| formula | case | functional | remark | log10 of the net rate per site in s⁻¹ at 250 °C, for this reaction in the absence of competing ones | log10 of the net rate per site in s⁻¹ at 400 °C, for this reaction in the absence of competing ones | log10 of the net rate per site in s⁻¹ at 550 °C, for this reaction in the absence of competing ones |
|---|---|---|---|---|---|---|
| a-HfO<sub>2</sub> with 6.7 F/nm² | reaction [C4H9S]* + MoO2Cl2 → Cl* + [C4H9S]MoO2Cl at a full inhibitor layer of butanethiol (bound by BuSH + F* → C4H9S* + HF; 4.2 per nm²), 1.19 nm² supercell, gas pressure 10 Pa | transition-state theory on optB88-vdW//r2SCAN+rVV10 | not checked against measurements; an unconfirmed saddle; one patch of a glass that a learned potential made; the slab has a lower form; with estimated vibrations | 0.8 | 1.9 | 2.2 |